compound  symmetry  functional  result
Rb2Pu3TiO12  R-3m, no. 166  r2SCAN  electron effective mass in the ab plane 27 mₑ
RbCeCdS3  Cmcm  r²SCAN+rVV10  m_e*[100] 9.9 mₑ; m_e*[001] 30 mₑ
cadmium orthoborate  P-1, no. 2  r2SCAN  electron effective mass at 14° from [10−1] 0.37 mₑ; electron effective mass at 16° from [1−11] 0.39 mₑ; electron effective mass at 15° from the b axis 0.44 mₑ
C12H16MoO7P  P-1, no. 2  r²SCAN+rVV10  electron effective mass at 3° from [101] 15 mₑ
TlAgNpS3  Cmcm  r2SCAN  m_e*[001] 2.5 mₑ; m_e*[100] 4.3 mₑ; electron effective mass along b 7.6 mₑ
NbP3O9  Cc  r2SCAN  electron effective mass m* along a direction tilted 6° from the reciprocal axis a* 5.3 mₑ; m_e* at 6° from c 40 mₑ
double perovskite Sm2MgIrO6  -  r2SCAN  electron effective mass along b 4.1 mₑ; electron m* at 13° relative to the a–b plane normal 17 mₑ; m_e* at 13° from a 40 mₑ
SbI3Br2Cl6  P-1  r²SCAN+rVV10  m_e* at 8° from c 1.6 mₑ; electron effective mass m* along a direction tilted 11° from the reciprocal axis a* 2.6 mₑ; electron effective mass at 2° from the normal to the ac plane 7.5 mₑ
KNa2LiH4  Cmcm  r2SCAN  electron effective mass along b 0.42 mₑ; m_e*[001] 0.79 mₑ; m_e*[100] 0.86 mₑ
CePuH2I4  P-6m2, no. 187  r²SCAN+rVV10  electron effective mass in the ab plane 7.7 mₑ
Ca2Mn2O7  P-1, no. 2  r²SCAN+U  electron effective mass m* along a direction tilted 17° from the reciprocal axis a* 5.4 mₑ; m_e* at 16° from c 14 mₑ
Ag2MgInF7 weberite  -  r2SCAN  m_e*[100] 0.51 mₑ; electron effective mass along b 0.53 mₑ; m_e*[001] 0.55 mₑ
Tl2Zr2SnSe6  C2/m, no. 12  r²SCAN+rVV10  m_e* at 10° from a 1.4 mₑ; electron m* at 10° relative to the a–b plane normal 2.5 mₑ; electron effective mass along b 2.6 mₑ
AgPuCl4  C2/m  r²SCAN+rVV10  m_e*[100] 42 mₑ; electron effective mass along b 49 mₑ
Na2PaNp2Se6  C2/m, no. 12  r²SCAN+rVV10  electron effective mass along b 1.4 mₑ; electron effective mass at 15° from [10−1] 1.5 mₑ; electron effective mass at 14° from [101] 1.5 mₑ
LiClO4  Pnma  r2SCAN  m_e*[100] 0.72 mₑ; electron effective mass along b 1.0 mₑ; m_e*[001] 1.0 mₑ
Na3FePd2O6  P-1, no. 2  r²SCAN+U  electron effective mass m* along a direction tilted 13° from the reciprocal axis a* 3.0 mₑ; electron effective mass at 13° from [01−1] 4.1 mₑ; electron effective mass at 14° from [011] 8.2 mₑ
Sr6CdZr(BO3)6  R-3, no. 148  r2SCAN  electron effective mass in the ab plane 1.3 mₑ; m_e*[001] 1.9 mₑ
EuAl2Te4  P4/nbm, no. 125  r²SCAN+rVV10  electron effective mass in the ab plane 0.32 mₑ; m_e*[001] 0.24 mₑ
ordered SnBr0.5Cl1.5  C2/m, no. 12  r²SCAN+rVV10  electron effective mass along b 0.40 mₑ; electron effective mass at 23° from [101] 0.57 mₑ; electron effective mass along [10−1] 0.72 mₑ
Mg2ZrSnO6  R3, no. 146  r2SCAN  electron effective mass in the ab plane 0.51 mₑ; m_e*[001] 0.70 mₑ
SrAlIO6  P-31c, no. 163  r2SCAN  electron effective mass in the ab plane 0.59 mₑ; m_e*[001] 1.1 mₑ
thionyl difluoride  P2_1/c, no. 14  r²SCAN+rVV10  m_e* at 5° from a 4.8 mₑ; electron effective mass along b 5.5 mₑ; electron m* at 5° relative to the a–b plane normal 27 mₑ
BaSrRu2O8  R-3  r2SCAN  electron effective mass in the ab plane 11 mₑ